{"formula": "Pt₆Cu₅Sb", "sg": "Immm", "case": "(0 0 1) surface, 11.9 Å film", "xc": "hybrid DFT (HSE06)", "remark": "doubtful: it includes the strain energy of another functional's geometry", "surface formation energy [J/m^2]": 1.9}
{"formula": "ordered Ta₀.₂₅Nb₀.₇₅W", "sg": "I4mm", "xc": "DFT (r2SCAN)", "DOS within ~0.4 eV of E_F [states/eV per atom]": 0.671, "ΔE_mix vs. P4/nmm NbW and P4/nmm TaW [meV per atom]": -0.018}
{"formula": "CsLiMgS₂", "sg": "C2/m", "case": "neutral Cs vacancy (V_Cs), 30-atom cell", "xc": "DFT (r2SCAN)", "avg. 1NN radial relaxation around the defect (+ outward, − inward) [Å]": -0.023, "maximum host-atom displacement Δr_max [Å]": 0.308}
{"formula": "MnPt₃O₈", "sg": "R3̄m", "case": "two-dimensional structure, 1 layer", "xc": "DFT (LDA)", "remark": "not the ground state", "magnetic moment per atom [μB/atom]": 0.2}
{"formula": "Au₄Al", "sg": "I4/m", "xc": "DFT-PBEsol", "lattice parameter a [Å]": 7.221, "lattice parameter c [Å]": 3.170}
{"formula": "BaZnSeS", "sg": "P2/m", "xc": "hybrid DFT (HSE06)", "cell volume per atom [Å³ per atom]": 34}
{"formula": "Ta₂MoPd", "sg": "P4/mmm", "case": "(1 1 0) surface, 11.4 Å film", "xc": "r²SCAN+SOC", "calculated E_g [eV]": 0.0}
{"formula": "Ru₂RhAl₃", "sg": "P4/mmm", "xc": "DFT (r2SCAN)", "DOS within ~0.4 eV of E_F [states/eV per atom]": 0.554}